Simulation summary

hybrid DFT (HSE06) run on tetragonal Al₂HgTe₄ in I-4 finished: theoretical smallest direct gap = 1.96 eV
HSE06 (on a learned potential's structures, which DFT didn't relax again where its forces were small, with any size correction from that potential's own relaxations, and in HSE06's lattice) run on Ba3Fe2TiO9 in P63mc (remark: here with no correction for the supercell's size) finished: energy barrier for interstitial hydrogen migration in three dimensions with the HSE06 hybrid functional = 0.83 eV
r2SCAN+rVV10 run on cubic K₃TeF in Pm-3m finished: atomic volume = 28.3 Å³ per atom
hybrid DFT (HSE06) run on cubic CdMgCs₂F₆ in Fm-3m finished: theoretical smallest direct gap = 7.35 eV
DFT (r2SCAN) run on triclinic Hf₇PbO₁₆ in P1 finished: formation enthalpy = -3.41 eV atom⁻¹
r2SCAN+rVV10 run on orthorhombic HfZnCs₂S₄ in Fddd finished: incompressibility = 19 GPa
DFT (r2SCAN) run on rhombohedral TiInLaBaO₆ in R3 finished: formation enthalpy = -3.08 eV atom⁻¹
r2SCAN+rVV10 run on tetragonal HfBaSbP in P4/nmm, (001) facet finished: work function Φ = 4.14 eV
r2SCAN+rVV10 run on La21As16Te8 in P-3m1 finished: incompressibility = 46 GPa
DFT (r2SCAN) run on rhombohedral Ga₃RbO₅ in R-3c, (0001) facet finished: E_vac − E_VBM = 3.33 eV
DFT (r2SCAN) run on hexagonal Sc₂Ba₃Te₂O₁₂ in P-6m2 finished: net magnetization = 0.00 μB/atom
the study of a defect in DD-RSH-CAM (with r2SCAN+rVV10's lattice and size correction) run on monoclinic SnAg₂Cs₂Te₂S₂ in C2/c, Va_S finished: DD-RSH-CAM donor ionization energy = 2.27 eV, depth of the deepest anion vacancy level from the nearest band edge (DD-RSH-CAM) = 0.69 eV
DFT (r2SCAN) run on orthorhombic MnAs₂ in Pnnm, (011) facet finished: work function Φ = 4.92 eV
DFT (r2SCAN) run on monoclinic Sn₈Nb₁₃Hf₅C₁₂ in P2/m finished: atomic volume = 15.1 Å³ per atom
hybrid DFT (HSE06) run on NaBaPdAlS4 in I-4 finished: formation enthalpy = -1.35 eV atom⁻¹
r2SCAN+rVV10 run on orthorhombic CaLiAs in Pnma finished: atomic volume = 20.2 Å³ per atom
DFT (r2SCAN) run on Os4ZnAl6Si in P1 finished: formation enthalpy = -0.53 eV atom⁻¹
DFT (r2SCAN) run on orthorhombic UZnO₄ in Imma finished: clamped-ion permittivity ε∞ computed with the r2SCAN functional = 5.36
hybrid DFT (HSE06) run on trigonal La₂SrO₄ in P3m1 finished: theoretical smallest direct gap = 4.97 eV
DFT (r2SCAN) run on Pd9Au2Hg2InSb2 in Amm2 finished: atomic volume = 17.8 Å³ per atom
r2SCAN+rVV10 run on monoclinic MgPbCaTeO₆ in P2₁ finished: density = 6.76 g/cm³, decomposition energy ΔEd (compound minus competing phases) = 14 meV per atom, cohesive energy of the solid = 4.81 eV atom⁻¹
DFT (r2SCAN) run on orthorhombic ScLi₅S₄ in Pmmn finished: atomic volume = 19.2 Å³ per atom
r2SCAN+rVV10 run on monoclinic TlGaSe2 in C2/c finished: incompressibility = 33 GPa
DFT (r2SCAN) run on monoclinic CoTi₄₇Ge₄₈ in Pm finished: formation enthalpy = -0.60 eV atom⁻¹